Calculated properties

Q: What does r2SCAN+rVV10 give for the reaction GeH2* → GeH* + H* (decomposition of an adsorbed fragment; the group's H moves to a surface Si atom that is bonded to its site) bridging neighbouring atoms of two dimers in one row (Si and Si) on otherwise clean Si(001)-2×1 (2.36 nm² cell) (remark: a state with two lone dangling bonds may have a lower, spin-polarized form)?
A: The length of the new H-Si bond in the product is 1.49 Å.